1. atomic Cl adsorbed on 4H-SiC(0001), with one OH on each top Si atom, surface coverage 1.02 /nm²: r2SCAN+rVV10 (remark: a self-trapped state could be lower; the gap nearly closes, so it's sensitive to the cell and method; an idealized termination) nonlocal correlation contribution to the adsorption energy (dispersion) -0.11 eV, ΔZPE of adsorption 0.03 eV, maximum adsorbate vibrational wavenumber (harmonic approximation) 216 cm⁻¹
2. GeCl4 on bare C54-phase TiSi2(001), coverage 0.64 per nm², reacted: split into Ge (on Si) and 4 × Cl (on Ti), 4 Ge-Cl bonds opened: r2SCAN+rVV10 (remark: the thin slab distorts; the surface is metastable, as it has a lower form) nonlocal correlation contribution to the adsorption energy (dispersion) -0.54 eV
3. Br2/NiAl(110) adsorption system with a bare substrate, coverage 1.08 per nm², reacted: split into 2 × Br (on Al and Ni), 1 Br-Br bond opened: r2SCAN+rVV10 nonlocal correlation contribution to the adsorption energy (dispersion) -0.34 eV
4. SiH3(NEt2) adsorbed on bare Ru(0001), coverage 0.99 per nm², reacted: split into SiC4H10N (on Ru) and 3 × H (on Ru), 2 Si-H and 1 C-H bonds opened: r2SCAN+rVV10 nonlocal correlation contribution to the adsorption energy (dispersion) -0.87 eV
5. Rh(111) with adsorbed Br2 and no other surface species or termination layer, coverage 1.01 per nm², reacted: split into 2 × Br (on Rh), 1 Br-Br bond opened: r2SCAN+rVV10 nonlocal correlation contribution to the adsorption energy (dispersion) -0.46 eV
6. Hf(NMe2)4 adsorbed on bare rutile SnO2(110), non-dissociative adsorption, θ = 0.78 nm⁻²: r2SCAN+rVV10 (remark: the gap nearly closes, so it's sensitive to the cell and method) nonlocal correlation contribution to the adsorption energy (dispersion) -1.25 eV
7. Pd(111) with adsorbed HCl and no other surface species or termination layer, coverage 0.95 per nm², reacted: split into Cl (on Pd) and H (on Pd), 1 Cl-H bond opened: r2SCAN+rVV10 nonlocal correlation contribution to the adsorption energy (dispersion) -0.23 eV
8. XeF2 adsorbed on bare Si0.5Ge0.5(100), with buckled dimers (p(2×2)), coverage 0.82 per nm², reacted: split into Xe (unbound) and 2 × F (on Si), 2 Xe-F bonds opened: r2SCAN+rVV10 (remark: one random arrangement of the alloy) nonlocal correlation contribution to the adsorption energy (dispersion) -0.19 eV
9. ZnEt2 adsorbed on fluorinated bixbyite In2O3(111), with 10.1 F per nm², non-dissociative adsorption, θ = 0.56 nm⁻²: r2SCAN+rVV10 (remark: the gap nearly closes, so it's sensitive to the cell and method; one of several forms of this termination; at best metastable, as a reacted form is lower in r2SCAN+rVV10) nonlocal correlation contribution to the adsorption energy (dispersion) -0.45 eV
10. Ti(0001) with adsorbed Si2H6 and no other surface species or termination layer, coverage 0.84 per nm², reacted: split into Si2H2 (on Ti) and 4 × H (on Ti), 4 Si-H bonds opened: r2SCAN+rVV10 (remark: the slab's magnetism is unchecked; the slab's magnetism is probably much exaggerated) nonlocal correlation contribution to the adsorption energy (dispersion) -0.42 eV
11. Ir(111) with adsorbed Si2H6 and no other surface species or termination layer, coverage 0.98 per nm², reacted: split into Si2H2 (on Ir) and 4 × H (on Ir), 4 Si-H bonds opened: r2SCAN+rVV10 nonlocal correlation contribution to the adsorption energy (dispersion) -0.57 eV
12. AlMe3 adsorbed on fluorinated rutile GeO2(110), with 5.6 terminal F and 5.6 bridging F per nm², coverage 0.93 per nm², reacted: split into AlCH3 (on F and O) and C2H6 (unbound), 2 Al-C bonds opened and 1 C-C bond formed: r2SCAN+rVV10 (remark: electrons probably enter the slab's conduction band, so it's sensitive to the cell and method) nonlocal correlation contribution to the adsorption energy (dispersion) -0.33 eV
13. SiMe2(NMe2)2 adsorbed on bare monoclinic WO3(001), non-dissociative adsorption, θ = 0.92 nm⁻²: r2SCAN+rVV10 (remark: the gap nearly closes, so it's sensitive to the cell and method) nonlocal correlation contribution to the adsorption energy (dispersion) -0.52 eV